Simulation summary

At the DFT-HSE06 level, KYMnO4 [Pbcm] shows a computed electronic band gap of 1.64 eV.
At the DFT-HSE06 level, In2AsP [I-42d] shows a computed electronic band gap of 0.91 eV.